Calculated properties

Within B3LYP-D4/C-PCM, the intermediate in the aqueous cleavage of the Sn-O bond of Sn(OH)3-OSn(OH)3 (a cluster model of SnO2) by acetic acid (3 further explicit waters, etchant at 1 mol/L, a path on which the metal first binds the new group; at this point: with the bond whole and a new group other than water on the metal) is found to have a Sn–O_LG distance (LG: leaving group) of 2.097 Å.
the gas-phase reaction SiClF3 → SiF3 + Cl was studied in a collision-limit estimate on r²SCAN-D4//PBE0-D3(BJ) with Lindemann falloff (remark: not checked against measurements), where its upper bound on the rate constant as log10(k/s⁻¹), 300 °C, 100 Pa N$_{2}$ equals -27.3.
Within scalar-relativistic LDA, an isolated pair of neutral Br and Rh atoms (lowest electronic state found, head-on collision, by centre-of-mass energy) (remark: not checked against measurements) is found to have an internuclear separation at closest approach for E = 1 eV of 1.716 Å, an internuclear separation at closest approach for E = 3 eV of 1.660 Å, an internuclear separation at closest approach for E = 10 eV of 1.531 Å, an internuclear separation at closest approach for E = 30 eV of 1.350 Å, an internuclear separation at closest approach for E = 100 eV of 1.114 Å and an internuclear separation at closest approach for E = 300 eV of 0.889 Å.
Within harmonic transition-state theory on rev-vdW-DF2, the decomposition of adsorbed TaI$_{5}$ to adsorbed TaI$_{4}$ and adsorbed I on the nitrogen-terminated (10$\bar{1}$1) face of ε-TaN (remark: this method missed its lab check on barriers; it probably has a faster way to split; no saddle, as the path falls straight to the products; a reactant or product has no intact minimum; further bonds break past the saddle) is found to have a log10 of the reverse rate coefficient in s⁻¹ per surface site at 300 °C, for unit coverages of the reacting species of -3.2.